DFT results

compound; case; functional; remark; vertical charge transition level above the VBM, charge -3 to -2 [eV]; vertical charge transition level below the CBM, charge -3 to -2 [eV]
amorphous HfO2; Ga on Hf's site, mean over sites; HSE06; "this method missed its lab check; a learned potential made the glass"; 2.20; 3.42